formula  symmetry  system  functional  remark  result  measured
M-neodymium orthoniobate  -  temperature: 300, grain: 20  Boltzmann equation in PET-OMat, on a structure that the potential relaxed and DFT didn't  -  direction-averaged lattice thermal conductivity at room temperature from the phonon BTE with a machine-learning interatomic potential 3.69 W/(m K); MLIP-BTE lattice thermal conductivity κ<sub>L</sub> in the best-conducting direction at room temperature 4.13 W/(m K); lattice thermal conductivity along the least conductive direction at room temperature (BTE, machine-learned potential) 2.81 W/(m K); κ<sub>L</sub> anisotropy (max/min) at room temperature from the phonon BTE with an ML potential 1.47; κ<sub>L</sub>,avg (300 K, isotopically pure, BTE, MLIP) 3.70 W/(m K); mean frequency-normalised phonon linewidth at room temperature from MLIP-based Boltzmann transport 2.68 %  -
burnt lime (CaO)  Fm-3m, no. 225  temperature: 300  Boltzmann equation in PET-OMat, on a structure that the potential relaxed and DFT didn't  -  direction-averaged lattice thermal conductivity at room temperature from the phonon BTE with a machine-learning interatomic potential 20.80 W/(m K); MLIP-BTE lattice thermal conductivity κ<sub>L</sub> in the best-conducting direction at room temperature 20.80 W/(m K); lattice thermal conductivity along the least conductive direction at room temperature (BTE, machine-learned potential) 20.80 W/(m K); κ<sub>L</sub> anisotropy (max/min) at room temperature from the phonon BTE with an ML potential 1.00; κ<sub>L</sub>,avg (300 K, isotopically pure, BTE, MLIP) 21.36 W/(m K); mean frequency-normalised phonon linewidth at room temperature from MLIP-based Boltzmann transport 2.00 %  CaO (rock salt, Fm-3m): thermal conductivity 29 W/(m K) (293 K)
N2 Sr1 Zn2  P-3m1, no. 164  temperature: 300, grain: 1  Boltzmann equation in PET-MAD, on a structure that the potential relaxed and DFT didn't  -  direction-averaged lattice thermal conductivity at room temperature from the phonon BTE with a machine-learning interatomic potential 8.78 W/(m K); MLIP-BTE lattice thermal conductivity κ<sub>L</sub> in the best-conducting direction at room temperature 9.17 W/(m K); lattice thermal conductivity along the least conductive direction at room temperature (BTE, machine-learned potential) 8.59 W/(m K); κ<sub>L</sub> anisotropy (max/min) at room temperature from the phonon BTE with an ML potential 1.07; κ<sub>L</sub>,avg (300 K, isotopically pure, BTE, MLIP) 9.03 W/(m K); mean frequency-normalised phonon linewidth at room temperature from MLIP-based Boltzmann transport 2.98 %  -
Ga2 Si1 Te1  I-42d, no. 122  temperature: 300  Boltzmann equation in PET-MAD, on a structure that the potential relaxed and DFT didn't  -  direction-averaged lattice thermal conductivity at room temperature from the phonon BTE with a machine-learning interatomic potential 13.56 W/(m K); MLIP-BTE lattice thermal conductivity κ<sub>L</sub> in the best-conducting direction at room temperature 14.02 W/(m K); lattice thermal conductivity along the least conductive direction at room temperature (BTE, machine-learned potential) 12.64 W/(m K); κ<sub>L</sub> anisotropy (max/min) at room temperature from the phonon BTE with an ML potential 1.11; κ<sub>L</sub>,avg (300 K, isotopically pure, BTE, MLIP) 13.98 W/(m K); mean frequency-normalised phonon linewidth at room temperature from MLIP-based Boltzmann transport 0.52 %  -
SrZnOSe  P63mc  temperature: 300  Boltzmann equation in PET-MAD, on a structure that the potential relaxed and DFT didn't  -  direction-averaged lattice thermal conductivity at room temperature from the phonon BTE with a machine-learning interatomic potential 5.13 W/(m K); MLIP-BTE lattice thermal conductivity κ<sub>L</sub> in the best-conducting direction at room temperature 5.94 W/(m K); lattice thermal conductivity along the least conductive direction at room temperature (BTE, machine-learned potential) 3.50 W/(m K); κ<sub>L</sub> anisotropy (max/min) at room temperature from the phonon BTE with an ML potential 1.70; κ<sub>L</sub>,avg (300 K, isotopically pure, BTE, MLIP) 5.23 W/(m K); mean frequency-normalised phonon linewidth at room temperature from MLIP-based Boltzmann transport 1.32 %  -
O1 V8  P4<sub>2</sub>/mnm, no. 136  temperature: 300  Boltzmann equation in PET-MAD, on a structure that the potential relaxed and DFT didn't  without scattering by electrons; metallic, and in good metals electrons carry most of the heat; the lattice part leaves out scattering by electrons, so may be too high  direction-averaged lattice thermal conductivity at room temperature from the phonon BTE with a machine-learning interatomic potential 24.66 W/(m K); MLIP-BTE lattice thermal conductivity κ<sub>L</sub> in the best-conducting direction at room temperature 32.23 W/(m K); lattice thermal conductivity along the least conductive direction at room temperature (BTE, machine-learned potential) 20.87 W/(m K); κ<sub>L</sub> anisotropy (max/min) at room temperature from the phonon BTE with an ML potential 1.54; κ<sub>L</sub>,avg (300 K, isotopically pure, BTE, MLIP) 24.67 W/(m K); κ<sub>ph</sub>(300 K) along a from Boltzmann transport with a machine-learned force field 20.87 W/(m K)  -